wurtzite AlN in P63mc, Mg on Al's site next to a vacancy of Al, charge 0, spin 1, about Cs symmetry, nucleus: Al with 4 N at 1.87 to 1.88 Å, 3.81 Å from the atom with the most spin, mean of 2 alike
functional: DD-PBE0 on HSE06 geometries
remark: the ground state is unsure; may be spin-contaminated
²⁷Al CQ: 3.30 MHz
Voronoi spin population of the atom: 0.001 electrons